DFT results

1. gaseous WCl5(NHMe)⁺, doublet, cation of: pentachloro(methylamido)tungsten: ωB97X-D3(BJ) (remark: the ion is at best metastable) zero-point energy 1.655 eV
2. gaseous AlH2(NH3)⁻, singlet, in loosely held pieces, anion of: amminedihydridoaluminium: ωB97X-D3(BJ) zero-point energy 1.268 eV, lowest harmonic wavenumber 120 cm-1, highest harmonic wavenumber 3598 cm-1
3. gaseous MnF3⁻, sextet, anion of: manganese trifluoride: ωB97X-D3(BJ) zero-point energy 0.116 eV
4. gaseous MoH(CO)4⁻, singlet, anion of: tetracarbonylhydridomolybdenum: ωB97X-D3(BJ) zero-point energy 1.034 eV
5. gaseous Si(nBu)Cl3, name: butyltrichlorosilane: ωB97X-D3(BJ) zero-point energy 3.525 eV
6. gaseous InHBr2⁺, doublet, cation of: dibromohydridoindium: ωB97X-D3(BJ) zero-point energy 0.211 eV
7. gaseous Ir(acac)(C2H4), name: (acetylacetonato)(ethylene)iridium: ωB97X-D3(BJ) zero-point energy 4.589 eV
8. gaseous CaO⁻, doublet, anion of: calcium monoxide: ωB97X-D3(BJ) zero-point energy 0.044 eV, harmonic wavenumber 703 cm-1
9. gaseous AlH2(SiH3)⁺, doublet, cation of: dihydrido(silyl)aluminium: ωB97X-D3(BJ) zero-point energy 0.969 eV, lowest harmonic wavenumber 45 cm-1, highest harmonic wavenumber 2323 cm-1
10. gaseous IrCl(CO)⁻, doublet, anion of: carbonylchloroiridium: ωB97X-D3(BJ) zero-point energy 0.258 eV, lowest harmonic wavenumber 80 cm-1, highest harmonic wavenumber 1991 cm-1
11. gaseous Ge2H6⁺, doublet, cation of: digermane: ωB97X-D3(BJ) zero-point energy 1.224 eV, lowest harmonic wavenumber 105 cm-1, highest harmonic wavenumber 2267 cm-1
12. gaseous CH2SiMe3, name: trimethylsilylmethyl radical: ωB97X-D3(BJ) zero-point energy 3.655 eV